an O vacancy–F complex near the amorphous Al₂O₃/bixbyite In₂O₃(001) interface (at a depth of 5.2 Å in amorphous Al₂O₃ from interface 1) was studied in DFT-HSE06 (remark: one site in one model; shallow levels aren't counted; includes a wider rearrangement of the stack), where its stable charge across the gap of bixbyite In2O3 equals 1 e.